DFT results

Compound & Symmetry & Method & Volume [Å³ per atom] \\
\hline
Ca4ZrTi3Si4O20 & P-1, no. 2 & PBE0 & 11.8 \\
Bi2SnS4 & Pnma & r2SCAN & 26.1 \\
CuFeSeS & Pmm2, no. 25 & r2SCAN & 19.4 \\
In3Sn3Sb2 & P-4m2, no. 115 & r2SCAN & 35.4 \\
NOF3 & P-3m1 & r²SCAN+rVV10 & 13.5 \\
SbB3N3 & P-3, no. 147 & r²SCAN+rVV10 & 13.8 \\
WMoTe2S2 & Pmma, no. 51 & r²SCAN+rVV10 & 21.9 \\
Rb2HfO3 & Cmc21, no. 36 & r²SCAN0 & 22.9 \\
SrWSiN4 & P1, no. 1 & r2SCAN & 15.2 \\
TiTaB2 & Amm2, no. 38 & r2SCAN & 10.9 \\
Ta3Re & Immm & r2SCAN & 17.0 \\
Cd2Sn5O9Te2 & P1 & r²SCAN+rVV10 & 18.2 \\
BeSnSb2 & I-42d & r²SCAN+rVV10 & 27.8 \\
Ho5Fe18CoAs12 & P-62m & r2SCAN & 15.3 \\
BiGaO3 & Cm, no. 8 & r2SCAN & 13.0 \\
Mg2Si5As8 & P-4, no. 81 & r2SCAN & 22.9 \\